Crystal  Symmetry  Theory  Remark  Formation enthalpy [eV per atom]
VRu2Zn  P4/mmm  MACE-MPA-0 (machine-learned potential)  -  -0.2
TaGa  Cmcm  DFT-HSE06  -  -0.3
TaW2Ru  F-43m  DFT-HSE06  doubtful: it includes the strain energy of another functional's geometry  -0.1
ZrTi5N6  P4/mmm  DFT-HSE06  -  -1.8
La5YAu4Li2  I4mm  MACE-MPA-0 (machine-learned potential)  -  -0.5
Tl3BiTe4  I4/mmm  r²SCAN+SOC  -  -0.2
MgLa2Zn  Fm-3m  DFT-HSE06  -  -0.2
La3Y2Si2O12  C2/m  SevenNet-0 (machine-learned potential)  -  -3.2
Cu2CdSiSe3Te  Cm  DFT-r2SCAN  -  -0.4
LiYTe2  I41/amd  r²SCAN+D3(BJ)-ATM  -  -1.5
Sc2HfN3  P-3m1  DFT-HSE06  -  -2.0
MgZr2Au3  P4/mmm  SevenNet-l3i5 (machine-learned potential)  -  -0.5